With r2SCAN+rVV10, we obtain for 6.25 cat% Al-doped t-ZrO2 (P42/nmc) with charge-compensating vacancies on 1.56% of the oxygen sites and dopants filling, one after another, neighboring cation layers normal to the polar-phase b axis (Zr30Al2O63 supercell, zero stress) a density (ρ) of 5.969 g/cm³ and an effective IR-active phonon frequency of 252 cm⁻¹.
Calculations on am-Al60Ti40 (non-spin-polarized) with PBEsol on rescaled r2SCAN cells (remark: not checked against measurements; a learned potential made the glass) yield a mass per unit volume of 3.61 g/cm³.
Calculations on Ba-doped tetragonal (P42/nmc) HfO2 with Ba on 3.12% of cation sites and compensating vacancies on 1.56% of O sites (film constrained in plane to the (111) net of the polar phase, biaxially strained by +3%, own lowest-energy orientation, alloy modeled by one Hf31BaO63 SQS) with r2SCAN+rVV10 (remark: the tetragonal cell is distorted, and is tetragonal only on average) yield a density (ρ) of 10.093 g/cm³ and an effective IR-active phonon frequency of 265 cm⁻¹.
Calculations on randomly distributed Sc_Al substitutional defects in scandium trialuminide (Al3Sc) [Pm-3m, no. 221] (concentration 16% on the aluminum sublattice, 12.0 per 100 sites overall) with DFT-PBEsol yield a D_calc of 3.08 g/cm³ and a volume dilatation referred to a perfect lattice of as many sites (uncertain by no less than 0.5 percentage points) of 6.9 %.
With r2SCAN+rVV10, we obtain for (Ga, Lu)-codoped w-AlN with Ga on 12.5% and Lu on 12.5% of cation sites (cell and ions relaxed to zero stress, single Al36Ga6Lu6N48 SQS cell) a density (ρ) of 4.827 g/cm³, an effective polar phonon frequency for E ⊥ c of 621 cm⁻¹ and a c-axis effective polar phonon wavenumber of 559 cm⁻¹.
Calculations on polar orthorhombic (Pca21) Hf0.5Zr0.5O2 with Y on 6.25% of the cation sites and compensating vacancies on 1.56% of the O sites ((001) film at -3% biaxial strain, one quasi-random Hf15Zr15Y2O63 cell) with r2SCAN+rVV10 yield a density (ρ) of 8.345 g/cm³ and an effective IR-active phonon frequency of 325 cm⁻¹.
Calculations on gadolinium and gallium co-doped monoclinic ZrO2 (P21/c) on 3.12% and 3.12% of cation sites respectively, with 1.56% of O sites vacant for charge compensation (cell and ions relaxed to zero stress, single Zr30GdGaO63 SQS cell) with r2SCAN+rVV10 yield a density (ρ) of 5.861 g/cm³ and an effective IR-active phonon frequency of 341 cm⁻¹.
With r2SCAN+rVV10, we obtain for o-HfO2:Zr (Pca2₁, 25% of cations) with the dopants filling successive neighbouring cation planes stacked along [010] (Hf24Zr8O64 supercell, zero stress) a density (ρ) of 9.410 g/cm³ and an effective IR-active phonon frequency of 311 cm⁻¹.